First-principles data

rhombohedral MgK4Br6 in R-3c | r2SCAN+rVV10 | magnetization M 0.00 μB per atom
rhombohedral Al3CoTi2 in R-3m | r2SCAN | magnetization M 0.45 μB per atom
monoclinic Sr2Si3O8 in P21 | r2SCAN | magnetization M 0.00 μB per atom
siliceous ferrierite (SiO2) in Immm | r2SCAN | magnetization M 0.00 μB per atom
tetragonal ReRu2CrSr3NaO16 in P-4m2 | r2SCAN | magnetization M 0.00 μB per atom
cubic LuRbCs2H6 in Fm-3m | r2SCAN | magnetization M 0.00 μB per atom
monoclinic Ir2AlO6 in C2/m | r2SCAN (remark: the magnetic order is undecided) | magnetization M 0.01 μB per atom
Ba2LuZrHO5 in Pmc21 | r2SCAN | magnetization M 0.00 μB per atom
orthorhombic Ag5CuPt3 in Imm2 | r2SCAN+rVV10 | magnetization M 0.00 μB per atom
Y2AuGaO5 in P31m | r2SCAN | magnetization M 0.00 μB per atom
triclinic W8Sn8O33 in P1 | r2SCAN+U | magnetization M 0.00 μB per atom
tetragonal SnIr2Ti2Te in I-42d | r2SCAN | magnetization M 0.00 μB per atom
rhombohedral indium fluoride in R-3c | r2SCAN | magnetization M 0.00 μB per atom
Ti12O23 in C2/m | r2SCAN (remark: the magnetic order is undecided) | magnetization M 0.04 μB per atom
orthorhombic Be5Cd2Hg3Te10 in Pna21 | r2SCAN+rVV10 | magnetization M 0.00 μB per atom
trigonal IrAl3Te6 in P-31c | r2SCAN+rVV10 | magnetization M 0.00 μB per atom